Computed values

calcium niobium oxide (Ca<sub>2</sub>Nb<sub>2</sub>O<sub>7</sub>) in #12, under biaxial strain of +2% in the (001) plane by PBEsol -> calculated band gap 4.03 eV [measured: unstrained Ca2Nb2O7 (phase not stated): band gap 4.3 eV (powder)]
Ba2SrI6 in P-62m, +0.8% uniaxial strain along [11-20] by vdW-DF-cx -> average volume per atom 39.2 Å³ per atom